rhombohedral Ni3Si (R-3m, no. 166), with +1.2% equibiaxial strain applied parallel to (111)
functional: DFT (PBEsol)
remark: doubtful
density of states within about 0.4 eV of the Fermi energy: 0.517 states/eV per atom

In3PAsSb (Cm)
functional: PET-MAD-S 1.6 (machine-learned potential)
min. optical phonon freq. at Γ (imag. as negative): 48.82 cm⁻¹

cubic TiSi (Fm-3m, no. 225)
functional: PET-OMAD-S (machine-learned potential)
cell volume per atom: 15.9 Å³ per atom

tetragonal CrCo2 (101) (I4/mmm, no. 139), 9.5 Å thick layer
functional: DFT (PBEsol)
remark: doubtful
surface energy per unit area: 3.34 J/m²